reaction Ru(acac)2(CO)2* → Ru(acac)2(CO)* + CO* on Ru(0001) precovered with 3.8 NH per nm², 1.59 nm² cell, acac: acetylacetonate | RPBE//rev-vdW-DF2 (remark: the reactant is unbound in this method, so this means little) | Ea from the adsorbed reactant: 0.12 eV
reaction Al(Me-amd)(CH3)* → Al(CH3)* + Me-amd* on Al/Cu-terminated θ-CuAl2(101), Me-amd: N,N'-dimethylacetamidinate | rev-vdW-DF2 (remark: this method missed its lab check) | Ea from the adsorbed reactant: 0.45 eV
the reaction C2H5* → CH3CH* + H* on Al-terminated NiAl(100) | RPBE//rev-vdW-DF2 | Ea from the adsorbed reactant: 1.38 eV
Ir(acac)(CO)2* → Ir(CH3C(O)CC(CH3)O)(CO)2* + H* on Ir(111) with an O precoverage of 7.4 per nm², 1.61 nm² cell, acac: acetylacetonate | rev-vdW-DF2 (remark: this method missed its lab check on clean surfaces' barriers; the barrier may be far too high, as the path may not begin at the reactant's lowest pose) | Ea from the adsorbed reactant: 1.61 eV
the reaction HfCp2(NH)Cl* → HfCp2NCl* + H* on Hf/N-terminated HfN(100) | optB88-vdW//rev-vdW-DF2 (remark: the same calculation in rev-vdW-DF2 missed its lab check; the barrier may be too low, as DFT didn't follow the whole path; the barrier may be far too high, as the path may not begin at the reactant's lowest pose) | Ea from the adsorbed reactant: 1.64 eV
surface step H2* → 2 H* over the Si-terminated (112) facet of the tetragonal polymorph of WSi2 carrying 7.2 F per nm², cell cross-section 1.24 nm^2 | rev-vdW-DF2 (remark: this method missed its lab check on clean surfaces' barriers; the surface itself rearranges; may include a further rebuilding of the surface) | Ea from the adsorbed reactant: 1.03 eV | reverse activation barrier from the separately adsorbed products: 1.53 eV | transition-state energy referenced to the vapour-phase reactant: 0.94 eV | transition-state energy relative to that on the clean surface, both referenced to the gas phase: 0.35 eV
splitting of SiCl3N(CH3)2* into N(CH3)2* + SiCl3* on the mixed cobalt/silicon-terminated CoSi2(110) surface | rev-vdW-DF2 (remark: this method missed its lab check; DFT didn't follow the whole path) | Ea from the adsorbed reactant: 0.56 eV | transition-state energy referenced to the vapour-phase reactant: -0.15 eV
H abstraction from the hfac ligand, Rh(hfac)(CO)2* → Rh(CF3C(O)CC(CF3)O)(CO)2* + H*, on O-covered Rh(211) (5.6 nm⁻²), 1.78 nm² cell, hfac: hexafluoroacetylacetonate | RPBE//rev-vdW-DF2 (remark: the reactant is unbound in this method, so this means little) | Ea from the adsorbed reactant: 2.00 eV
elementary step MoO2I2* → MoOI2* + O* on Al-covered Mo(321) with 5.4 preadsorbed Al atoms per nm², cell cross-section 1.11 nm^2 | rev-vdW-DF2 (remark: this method missed its lab check on clean surfaces' barriers; it may split as it lands) | Ea from the adsorbed reactant: 0.33 eV
AlI3* → AlI2* + I* on Cl-precovered Al/Ir-terminated IrAl(110) (7.8 Cl/nm²), cell cross-section 1.02 nm^2 | RPBE//rev-vdW-DF2 (remark: the layer rearranges into a higher form than its reference, and a lower one may exist; the barrier may be too high, as the path starts above the reactants' lowest state; the saddle is mainly another motion than the bond's breaking; the reactant is unbound in this method, so this means little) | Ea from the adsorbed reactant: 0.56 eV
MoSi2(110) surface step SiH2N(CH3)2(a) → SiHN(CH3)2(a) + H(a) (tetragonal phase, Mo/Si-terminated) | optB88-vdW//rev-vdW-DF2 (remark: the same calculation in rev-vdW-DF2 missed its lab check) | Ea from the adsorbed reactant: 0.47 eV
the reaction CHOH* → COH* + H* on Si/Ti-terminated C54-TiSi2(131) (axes a < b < c) | optB88-vdW//rev-vdW-DF2 (remark: the same calculation in rev-vdW-DF2 missed its lab check) | Ea from the adsorbed reactant: 0.91 eV
reaction IrCl(CO)3* → Ir(CO)3* + Cl* on Si-terminated IrSi(011) (axes b < a < c) precovered with 3.8 N(CH3)2 per nm², cell cross-section 1.57 nm^2 | rev-vdW-DF2 (remark: this method missed its lab check on clean surfaces' barriers; it may split as it lands) | Ea from the adsorbed reactant: 0.04 eV
reaction Al(CH3CH(CH2)CH3)2(CH3)* → Al(CH3CH(CH2)CH3)2* + CH3* on Al-terminated D023-ZrAl3(110) | RPBE//rev-vdW-DF2 (remark: the top lies below the separated reactants or products) | Ea from the adsorbed reactant: -0.02 eV | transition-state energy referenced to the vapour-phase reactant: 0.00 eV
AlH(CH3)2Cl* → Al(CH3)2Cl* + H* on Al/Ru-terminated RuAl(110) | optB88-vdW//rev-vdW-DF2 (remark: the same calculation in rev-vdW-DF2 missed its lab check; the saddle is mainly another motion than the bond's breaking; further bonds break past the saddle) | Ea from the adsorbed reactant: 0.02 eV
RhCl(CO)* → RhCl* + CO* reaction on Si-precovered (15.2 Si/nm²), Si-terminated RhSi(011) of MnP type with axes b < a < c, cell cross-section 1.58 nm^2 | rev-vdW-DF2 (remark: this method missed its lab check on clean surfaces' barriers; an adsorbed state may be short-lived; the barrier may be too high, as the path starts above the reactants' lowest state) | Ea from the adsorbed reactant: 1.04 eV
CH3N(CH3)CH2CH2* → CH3N(CH3)CHCH2* + H* on the Al-terminated Ni2Al3(10-11) surface | optB88-vdW//rev-vdW-DF2 (remark: the same calculation in rev-vdW-DF2 missed its lab check; the barrier may be too low, as DFT didn't follow the whole path) | Ea from the adsorbed reactant: 1.31 eV
reaction Ni(CH2CHCH2)(Cp)* → Ni(CH2CCH2)(Cp)* + H* on Ni-terminated δ-Ni2Si(100) (axes b < a < c) precovered with 5.7 CH3 per nm², cell cross-section 1.05 nm^2 | r2SCAN+rVV10//rev-vdW-DF2 (remark: the same calculation in rev-vdW-DF2 missed its lab check on clean surfaces' barriers; the layer rearranges into a higher form than its reference, and a lower one may exist) | Ea from the adsorbed reactant: 0.83 eV
the reaction Al(iPr-amd)(CH3)* → Al(iPr-amd)* + CH3* on Al/Cu-terminated η2-CuAl(001) (axes b < c < a), iPr-amd: N,N'-diisopropylacetamidinate | optB88-vdW//rev-vdW-DF2 (remark: the same calculation in rev-vdW-DF2 missed its lab check; the barrier may be far too high, as the path may not begin at the reactant's lowest pose) | Ea from the adsorbed reactant: 1.24 eV
reaction Ti(CH3)2(Cp)* → Ti(CH3)2* + (Cp)* on N/Ti-terminated TiN(100) | RPBE//rev-vdW-DF2 (remark: the saddle has no imaginary mode on a rigid slab) | Ea from the adsorbed reactant: 1.82 eV
the reaction AlH(CH3)2* → Al(CH3)2* + H* on Al-terminated γ-TiAl(110) precovered with 7.3 Br per nm², 1.37 nm² cell | r2SCAN+rVV10//rev-vdW-DF2 (remark: the same calculation in rev-vdW-DF2 missed its lab check on clean surfaces' barriers; the surface itself rearranges; the layer has a lower arrangement that the search missed; the barrier may be too high, as the path starts above the reactants' lowest state; the saddle has no imaginary mode on a rigid slab; may include a further rebuilding of the surface; the slab's lower magnetic state isn't used) | Ea from the adsorbed reactant: 0.99 eV
reaction Ni(acac)2* → Ni(CH3C(O)CHC(CH2)O)(acac)* + H* on Ni/Si-terminated NiSi(010) (axes b < a < c), acac: acetylacetonate | rev-vdW-DF2 (remark: this method missed its lab check; the barrier may be far too high, as the path may not begin at the reactant's lowest pose) | Ea from the adsorbed reactant: 1.06 eV | transition-state energy referenced to the vapour-phase reactant: -2.70 eV